First-principles data

PBEsol gives Hf4CN3 in I4/mmm (remark: without LO-TO splitting) a highest optical phonon frequency at Γ of 610 1/cm.
r2SCAN+D3(BJ)-ATM gives LN-type ZnSnO3 (+2.25% uniaxial strain parallel to [0001]) an atomic volume of 11.3 Å^3/atom.